Computed values

Ir3InB2 in Pmma; r²SCAN; ΔE$_f$ -0.2 eV per atom
Rh$_2$Ni in #129; r²SCAN; ΔE$_f$ 0.0 eV per atom
NiFr$_2$Se$_2$ in #71; r²SCAN+rVV10; ΔE$_f$ -0.9 eV per atom
NbNi4Al in C2/m; r²SCAN; ΔE$_f$ -0.3 eV per atom